First-principles data

[PBE0] trigonal CaO₆Ta₂ [P-31m]: formation energy = -3.1 eV/atom
[r²SCAN] tetragonal Au₂Ba₂Pb [P4/mbm]: formation energy = -0.8 eV/atom
[linear response in PBEsol] CaCu2Si2 [I4/mmm]: electron-phonon coupling λ = 0.26
[r²SCAN+rVV10] orthorhombic O₅UZr [Cmcm]: density = 6.93 g/cm³, energy above competing phases = 120 meV/atom, cohesive energy = 7.11 eV/atom
[r²SCAN+rVV10] monoclinic O₅Rb₂Ti₂ [C2/m]: magnetic moment = 0.0 μB/atom
[r²SCAN+rVV10] PrRh2IrB2 [P6222]: highest plasma frequency = 7.07 eV, ratio of the highest to the middle plasma frequency = 2.4
[r²SCAN] MgH3SCl3 [Pm]: density = 2.12 g/cm³
[optB86b-vdW] orthorhombic NNbO [Pca2₁]: formation energy = -1.9 eV/atom